Computed values

| Formula | Case | Method | Remark | Result |
|---|---|---|---|---|
| thermal ALD of Rh from Rh(MeCp)(1,3-chd) and O<sub>2</sub> (precursor first) on Rh(111) | doses: 10 Pa for 2 s then 100 Pa for 10 s, with 5 s purges, chd: 1,3-cyclohexadiene | a mean-field microkinetic model on optB88-vdW//rev-vdW-DF2 (worse than guessing on published processes) | this model missed its lab check; depends on steps whose barriers are unknown; the model has no sink for the precursor's carbon, so any that stays limits growth | low-temperature edge of the ALD window for temperatures scanned from 50 to 400 °C 200 °C |
| thermal ALD of Cu on Cu(111) from Cu(acac)2, then NH3, then H2 | doses: 10 Pa for 2 s then 100 Pa for 10 s then 100 Pa for 10 s, with 5 s purges, acac: acetylacetonate | a mean-field microkinetic model on optB88-vdW//rev-vdW-DF2 (worse than guessing on published processes) | this model missed its lab check; the precursor already loosens a ligand as it lands; the model has no sink for the precursor's carbon, so any that stays limits growth; the window has gaps | low-temperature edge of the ALD window for temperatures scanned from 50 to 400 °C 125 °C |
| thermal ALD of Ir on Ir(211) from Ir(C2H4)2Cp, then O3 | doses: 10 Pa for 2 s then 100 Pa for 10 s, with 5 s purges | a mean-field microkinetic model on optB88-vdW//rev-vdW-DF2 (worse than guessing on published processes) | this model missed its lab check; every site acts as a step edge in the model; the precursor already loosens a ligand as it lands; the model has no sink for the precursor's carbon, so any that stays limits growth; crowding rests on a rough rule; saturation is unsure, as dense layers rebuild the surface; near this end, the cycles swing, perhaps falsely, and their mean is taken | low-temperature edge of the ALD window for temperatures scanned from 50 to 400 °C 250 °C |
| thermal ALD of Ru on Ru(10-11) using Ru(chd)(CO)<sub>3</sub> followed by O<sub>3</sub> and then H<sub>2</sub> | doses: 10 Pa for 2 s then 100 Pa for 10 s then 100 Pa for 10 s, with 5 s purges, chd: 1,3-cyclohexadiene | a mean-field microkinetic model on RPBE//rev-vdW-DF2 (worse than guessing on published processes) | this model missed its lab check; the precursor already loosens a ligand as it lands; the model has no sink for the precursor's carbon, so any that stays limits growth; saturation is unsure, as dense layers rebuild the surface | low-temperature edge of the ALD window for temperatures scanned from 50 to 400 °C 50 °C |
| thermal ALD of Ti5Si3 on Si/Ti-terminated Ti5Si3(0001) from Ti(CH3)Cl3, then SiH4 | doses: 10 Pa for 2 s then 100 Pa for 10 s, with 5 s purges | a mean-field microkinetic model on RPBE//rev-vdW-DF2 (worse than guessing on published processes) | this model missed its lab check; growth from the precursor alone may be false; the model has no sink for the precursor's carbon, so any that stays limits growth; saturation is unsure, as dense layers rebuild the surface | low-temperature edge of the ALD window for temperatures scanned from 50 to 400 °C 175 °C |
| thermal ALD of RhSi on Si-terminated MnP-type RhSi(011) (b < a < c) using [RhCl(CO)<sub>2</sub>]2 followed by Si<sub>2</sub>H<sub>6</sub> | doses: 10 Pa for 2 s then 100 Pa for 10 s, with 5 s purges | a mean-field microkinetic model on r²SCAN+rVV10//rev-vdW-DF2 (worse than guessing on published processes) | this model missed its lab check; growth from the precursor alone may be false; the model has no sink for the precursor's carbon, so any that stays limits growth; some by-products' volatility is assumed; saturation is unsure, as dense layers rebuild the surface; the window has gaps; a dose's limit may be the assumed depth at some temperatures; near this end, the deposit may be partly another silicide or the metal | low-temperature edge of the ALD window for temperatures scanned from 50 to 400 °C 150 °C |
| TiSi2 deposited by thermal ALD (TiI4 pulse, then SiH4 pulse) on Si/Ti-terminated C54-TiSi2(131) (axes a < b < c) | doses: 10 Pa for 2 s then 100 Pa for 10 s, with 5 s purges | a mean-field microkinetic model on r²SCAN+rVV10//rev-vdW-DF2 (worse than guessing on published processes) | this model missed its lab check; some by-products' volatility is assumed; saturation is unsure, as dense layers rebuild the surface | low-temperature edge of the ALD window for temperatures scanned from 50 to 400 °C 375 °C; ALD process window, max. temperature (50–400 °C scanned) 400 °C |
| thermal ALD MoSi<sub>2</sub> from MoCl<sub>5</sub> + Si<sub>2</sub>H<sub>6</sub> (in that order) on Mo/Si-terminated tetragonal MoSi<sub>2</sub>(110) | doses: 10 Pa for 2 s then 100 Pa for 10 s, with 5 s purges | a mean-field microkinetic model on optB88-vdW//rev-vdW-DF2 (worse than guessing on published processes) | this model missed its lab check; some by-products' volatility is assumed; a dose's limit may be the assumed depth at some temperatures | low-temperature edge of the ALD window for temperatures scanned from 50 to 400 °C 300 °C; ALD process window, max. temperature (50–400 °C scanned) 400 °C |
| plasma-free ALD of Pt metal on Pt(111) by successive pulses of Pt(CH<sub>3</sub>)<sub>2</sub>(CO)<sub>2</sub>, CH<sub>3</sub>CH<sub>2</sub>I and H<sub>2</sub> | doses: 10 Pa for 2 s then 100 Pa for 10 s then 100 Pa for 10 s, with 5 s purges | a mean-field microkinetic model on r²SCAN+rVV10//rev-vdW-DF2 (worse than guessing on published processes) | this model missed its lab check; the model has no sink for the precursor's carbon, so any that stays limits growth | low-temperature edge of the ALD window for temperatures scanned from 50 to 400 °C 50 °C |
| thermal ALD of TiN on N/Ti-terminated TiN(100) from TiCpCl3, then (CH3)2NNH2 | doses: 10 Pa for 2 s then 100 Pa for 10 s, with 5 s purges | a mean-field microkinetic model on optB88-vdW//rev-vdW-DF2 (worse than guessing on published processes) | this model missed its lab check; the model lacks some of a nitride's states, so a lack of growth may be false; the model has no sink for the precursor's carbon, so any that stays limits growth | low-temperature edge of the ALD window for temperatures scanned from 50 to 400 °C 400 °C |